Simulation summary

MgPbSnSe3 (space group P3m1), (11-20) surface, 4.1 Å film | DFT-r2SCAN | γ_surf: 0.16 J/m²
CsPb2Cl5 (space group Immm), neutral vacant chlorine site (4-fold site), 32 atoms per supercell | DFT-r2SCAN | average displacement of first-nearest-neighbor atoms away from the defect site: -0.465 Å | displacement d_max of the most displaced host atom: 0.465 Å
La3Sb (space group Pm-3m), Ge substituting for Sb, 1 in 8 | SG4 | electronic DOS in a window of about ±0.4 eV centered on the Fermi energy: 1.185 states/eV per atom
Nb7Rh6 (10-11) surface (space group R-3m), 8.9 Å thick film | r2SCAN+SOC (remark: doubtful: it includes the strain energy of another functional's geometry) | γ_surf: 2.64 J/m²
Nb2Mn3Pt (space group R-3m), palladium substituting for platinum, substituted fraction x = 1/4 | SevenNet-0 (machine-learned potential) | substitutional energy: 0.78 eV
Au2Ag5Al (space group Pbam), neutral aluminum antisite on the silver site (site 1 of 3), relative to the pure elements, supercell of 32 atoms | DFT-r2SCAN | formation energy: -0.15 eV
SnGeSi4 (space group P3m1) | SevenNet-0 (machine-learned potential) | ΔEf: 0.08 eV/atom
Sr2AuIn3 (010) surface (space group Cm), 4.9 Å thick film | DFT-PBEsol | γ_surf: 0.78 J/m²
BaCuBSe3 (space group C2/m) | SevenNet-l3i5 (machine-learned potential) | lowest optical phonon frequency at Γ (imaginary shown as negative): -38.00 cm-1
Ti6V7 (space group R-3m), neutral Ti vacancy (15-fold site), 52-atom cell | DFT-HSE06 | electronic DOS in a window of about ±0.4 eV centered on the Fermi energy: 1.201 states/eV per atom
NiBi2 (space group Pa-3), (110) surface, 4.6 Å film | DFT-r2SCAN | γ_surf: 0.34 J/m²
HgGeSe (11-20) surface (space group P3m1), 7.9 Å thick film | WC | ionization potential: 4.71 eV
TaWO4 (space group Cm), two-dimensional crystal, layer count 1 | r2SCAN+D3(BJ) | energy of cleavage: 0.43 J/m²
Hf6TiN7 (space group R-3), neutral vacant nitrogen site (next to 5 Hf and 1 Ti), 28 atoms per supercell | DFT-r2SCAN | average displacement of first-nearest-neighbor atoms away from the defect site: 0.027 Å | displacement d_max of the most displaced host atom: 0.080 Å
BaVO3 (space group R-3m) | DFT-PBEsol (remark: doubtful: the k-mesh, or the interpolation on it, may be too coarse) | spin polarization near EF: 10.52 % | maximum local spin moment: 0.162 μB
BeCN2 (100) surface (space group I-4m2), 8.9 Å thick film | MGGAC | EA: 1.56 eV
NbW4 (110) surface (space group C2/m), 12.7 Å thick film | r2SCAN+SOC | work function φ: 4.49 eV
NaAlPo2 (101) surface (space group I4/mcm), 5.3 Å thick film | DFT-HSE06 | calculated minimum direct energy gap: 2.417 eV
RbK2OCl (space group P4/mbm) | MACE-MPA-0+D3(BJ) (machine-learned potential) | Voigt–Reuss–Hill shear modulus: 12.65 GPa | aggregate Young's modulus Y (VRH): 32.43 GPa | stiffness matrix element C11: 40.69 GPa | stiffness matrix element C12: 17.74 GPa | stiffness matrix element C13: 14.26 GPa | stiffness matrix element C33: 48.99 GPa
BaPtBi (11-20) surface (space group P63/mmc), 7.0 Å thick film | DFT-r2SCAN | γ_surf: 0.76 J/m²
FeRh3Al2 (space group P4/mmm) | PBEsol+DMFT | maximum long-time d-shell magnetic moment in the paramagnetic phase: 2.961 μB | maximum equal-time d-shell moment: 3.088 μB
ZrF4, two-dimensional crystal | optB88-vdW | ionization potential: 9.88 eV
TaCoTe2 (space group P21/c), two-dimensional crystal, layer count 1 | rVV10 | energy of cleavage: 0.48 J/m²
Zr2PtNi2 (100) surface (space group P4/mbm), 6.9 Å thick film | DFT-HSE06 (remark: doubtful: it includes the strain energy of another functional's geometry) | γ_surf: 2.12 J/m²